formula, case, method, bond length Ge-H [Å], shortest bond length Ge-Ge [Å], longest bond length Ge-Ge [Å]
"Ge(100)-(2×1), with one H on each dimer atom", surface Ge atom (bonded to H and 3 Ge; level with the surface's top heavy atom; one of 8 alike), r2SCAN+rVV10, 1.54, 2.45, 2.50